Within PET-OMat-S (machine-learned potential), cubic BAs (F-43m) (-0.8% uniaxial strain along [110]) is found to have a total energy per atom referenced to zero strain of 0.908 meV per atom and a stress along the uniaxial loading direction (positive for tension) of -2.465 GPa.
Within PBEsol, wurtzite ZnSe ((10-10) in-plane biaxial strain of -1.5%) is found to have a total energy per atom referenced to zero strain of 3.988 meV per atom and a direction-averaged in-plane stress σip (positive for tension) of -1.788 GPa.
Within MS1, wurtzite CdTe (P63mc, no. 186) ((11-20) in-plane biaxial strain of -0.75%) is found to have a total energy per atom referenced to zero strain of 0.700 meV per atom and a direction-averaged in-plane stress σip (positive for tension) of -0.440 GPa.
2H-WS2 (P63/mmc, no. 194) ((0001) in-plane biaxial strain of -1%) was studied in r²SCAN+D3(BJ), where its total energy per atom referenced to zero strain equals 3.718 meV per atom and its direction-averaged in-plane stress σip (positive for tension) equals -3.252 GPa.
Within PBEsol, scandium gallium aluminum nitride (ScGaAl2N4) (P3m1, no. 156) (-1% strain applied along the [0001] axis) is found to have a total energy per atom referenced to zero strain of 0.915 meV per atom and a stress along the uniaxial loading direction (positive for tension) of -2.312 GPa.
barium lanthanum tantalum oxide (Ba2LaTaO6) (R-3, no. 148) (+1.6% strain applied along the [1-100] axis) was studied in r²SCAN-L (remark: doubtful: a reported test of magnetic order or of stability may not show what is said of it), where its total energy per atom referenced to zero strain equals 0.334 meV per atom.
AlB2P2As (I-4m2, no. 119) ((100) in-plane biaxial strain of -1.5%) was studied in r2SCAN, where its total energy per atom referenced to zero strain equals 6.939 meV per atom and its direction-averaged in-plane stress σip (positive for tension) equals -4.924 GPa.
Pb2SnSe2Te (P-3m1, no. 164) ((10-10) in-plane biaxial strain of +4.5%) was studied in SevenNet-0 (machine-learned potential), where its total energy per atom referenced to zero strain equals 20.83 meV per atom and its direction-averaged in-plane stress σip (positive for tension) equals 2.341 GPa.
Within rigid-ion Morse (force field), Ba4Ge3O10 (I4/mmm, no. 139) (+0.75% strain applied along the [110] axis) is found to have a total energy per atom referenced to zero strain of 0.508 meV per atom and a stress along the uniaxial loading direction (positive for tension) of 1.631 GPa.
Within LDA, CrVO4-type InVO4 ((100) in-plane biaxial strain of +1.5%) is found to have a total energy per atom referenced to zero strain of 2.011 meV per atom and a direction-averaged in-plane stress σip (positive for tension) of 1.618 GPa.
Al3P2As (I-4m2, no. 119) ((110) in-plane biaxial strain of +1%) was studied in GFN1-xTB (tight binding), where its total energy per atom referenced to zero strain equals 1.240 meV per atom and its direction-averaged in-plane stress σip (positive for tension) equals 0.909 GPa.
rubidium lithium thorium oxide (Rb2Li2ThO4) (C2/m, no. 12) ((010) in-plane biaxial strain of +1.5%) was studied in rMS-RPBEl (remark: doubtful: the cell isn't fully relaxed), where its total energy per atom referenced to zero strain equals 2.186 meV per atom and its direction-averaged in-plane stress σip (positive for tension) equals 1.501 GPa.
cadmium mercury zinc sulfide (Cd3Hg2Zn3S8) (P3m1, no. 156) ((0001) in-plane biaxial strain of -1%) was studied in r2SCAN, where its total energy per atom referenced to zero strain equals 1.474 meV per atom and its direction-averaged in-plane stress σip (positive for tension) equals -1.027 GPa.
Mg2Hg3Se3Te2 (R3m, no. 160) ((0001) in-plane biaxial strain of -3%) was studied in PBEsol+D3(BJ), where its total energy per atom referenced to zero strain equals 12.60 meV per atom and its direction-averaged in-plane stress σip (positive for tension) equals -2.297 GPa.
GaAlB2N4 (Pm, no. 6) ((010) in-plane biaxial strain of -1.5%) was studied in PET-OMat-S (machine-learned potential), where its total energy per atom referenced to zero strain equals 7.523 meV per atom and its direction-averaged in-plane stress σip (positive for tension) equals -9.775 GPa.
rock-salt InP (Fm-3m, no. 225) ((110) in-plane biaxial strain of -1%) was studied in CHGNet 0.3.0 (machine-learned potential), where its total energy per atom referenced to zero strain equals 1.373 meV per atom and its direction-averaged in-plane stress σip (positive for tension) equals -0.984 GPa.
calcium cobalt carbide (Ca3CoC4) (C2/m, no. 12) ((100) in-plane biaxial strain of +1%) was studied in PET-OMat-S (machine-learned potential) (remark: doubtful: it relaxed to a cell whose proportions differ from the given one's by over 8%), where its total energy per atom referenced to zero strain equals 0.905 meV per atom and its direction-averaged in-plane stress σip (positive for tension) equals 0.876 GPa.
AlBNP (P3m1, no. 156) (biaxially strained by +1.5% in the (0001) plane, cell otherwise fixed) was studied in PBEsol, where its total energy per atom referenced to zero strain equals 6.932 meV per atom and its direction-averaged in-plane stress σip (positive for tension) equals 6.347 GPa.
Within r²SCAN+D3(BJ)-ATM, aluminum selenide (Al2Se5) (I4/m, no. 87) (biaxially strained by +1% in the (001) plane, cell otherwise fixed) is found to have a total energy per atom referenced to zero strain of 0.789 meV per atom and a direction-averaged in-plane stress σip (positive for tension) of 0.497 GPa.
cadmium zinc sulfide (CdZnS2) (R3m, no. 160) (applied [0001]–[11-20] shear of +4.5%) was studied in optB88-vdW, where its total energy per atom referenced to zero strain equals 2.505 meV per atom and its shear component of the stress tensor equals 0.781 GPa.
HfZr2Cu (P4/mmm) (+1.6% biaxial strain in the (001) plane, other dimensions held) was studied in PET-OMat-S (machine-learned potential), where its total energy per atom referenced to zero strain equals 7.363 meV per atom and its direction-averaged in-plane stress σip (positive for tension) equals 3.578 GPa.
chalcopyrite CuAlSe2 (I-42d) (+2% biaxial strain in the (100) plane) was studied in SevenNet-0 (machine-learned potential), where its total energy per atom referenced to zero strain equals 3.632 meV per atom and its direction-averaged in-plane stress σip (positive for tension) equals 1.298 GPa.
K2NiF4-type Ca2SiO4 (I4/mmm, no. 139) (applied [001]–[100] shear of +1.5%) was studied in r2SCAN, where its total energy per atom referenced to zero strain equals 0.827 meV per atom and its shear component of the stress tensor equals 1.670 GPa.
Y2O2Te (I4/mmm, no. 139) (+1.6% strain applied along the [100] axis) was studied in r2SCAN, where its total energy per atom referenced to zero strain equals 2.604 meV per atom and its stress along the uniaxial loading direction (positive for tension) equals 2.806 GPa.